r²SCAN+SOC predicts that MoPt2 (space group Immm) (+2% biaxial strain in the (010) plane) has a density of states N(E) averaged over approximately E_F ± 0.2 eV of 0.601 states/eV per atom and an average Fermi velocity of 4.965 10⁵ m/s.
r2SCAN meta-GGA predicts that CrFe3Te4 (space group P-43m, #215) ((001) biaxial strain, ε_∥ = -3%, ε_⊥ = 0) has a density of states N(E) averaged over approximately E_F ± 0.2 eV of 0.777 states/eV per atom, a spin polarisation in the vicinity of the Fermi level of 5.87 % and a largest atomic spin magnetic moment of 2.649 Bohr magnetons.